Task: estimate the revTPSS result for CdO (space group Fm-3m).
Answer: density of states within about 0.2 eV of the Fermi level 0.255 states/eV per atom, mean Fermi velocity 2.254 10⁵ m/s and energy relative to the zinc blende structure -127.4 meV/atom

Q: What does r²SCAN+rVV10 give for WZrS2Se2 (space group P3m1) ((0001)-plane biaxial strain: +0.8%)?
A: The density of states within about 0.2 eV of the Fermi level is 0.294 states/eV per atom, the energy relative to the unstrained cell is 1.889 meV/atom and the mean in-plane stress, positive in tension is 1.713 GPa.